Hf2S5Se3Sn2 [Cm], isolated sheet, 1 layer by MACE-MPA-0+D3(BJ) (machine-learned potential) => cleavage energy 0.43 J m⁻²
Bi2STe2 [R-3m], isolated sheet, 3 layers by PBE+D3(BJ) => cleavage energy 0.42 J m⁻²
Pt3S5Se [R3], isolated sheet, 2 layers by MACE-MPA-0+D3(BJ) (machine-learned potential) => cleavage energy 0.66 J m⁻²
AgBiOCl2 [Cmcm], sheet, 2 layers by r2SCAN+D3(BJ) => cleavage energy 0.87 J m⁻²
Cl2Mg [Pmma], isolated sheet, 3 layers by rev-vdW-DF2 => cleavage energy 0.21 J m⁻²
GaInSSe [R3m], isolated sheet, 1 layer by PET-OMat-S+D3(BJ) (machine-learned potential) => cleavage energy 0.29 J m⁻²
γ-GaSe [R3m], sheet, 2 layers by PBE+D3(BJ) => cleavage energy 0.31 J m⁻²
SSeTi [P3m1], isolated sheet, 2 layers by PBE+D3(BJ) => cleavage energy 0.56 J m⁻²
NbReS6W [Cm], isolated sheet, 2 layers by MACE-MPA-0+D3(BJ) (machine-learned potential) => cleavage energy 0.57 J m⁻²
romarchite (OSn), isolated sheet, 5 layers by optB88-vdW => cleavage energy 0.48 J m⁻²
CuSnO2 [P4mm], sheet, 1 layer by rev-vdW-DF2 => cleavage energy 0.25 J m⁻²
In2SeTe [Pmn2_1], isolated sheet, 1 layer by MACE-MPA-0+D3(BJ) (machine-learned potential) => cleavage energy 0.30 J m⁻²
BiSbSeTe2 [C2/m], isolated sheet, 1 layer by PET-OMAD-S+D3(BJ) (machine-learned potential) => cleavage energy 0.70 J m⁻²
Br2Pb [P6_3mc], isolated sheet, 3 layers by rVV10 => cleavage energy 0.24 J m⁻²
MoReS4 [C2/m], isolated sheet, 2 layers by PBE+D3(BJ) => cleavage energy 0.59 J m⁻²
C4PbSi4Sn [R3m], isolated sheet, 1 layer by rev-vdW-DF2 => cleavage energy 0.52 J m⁻²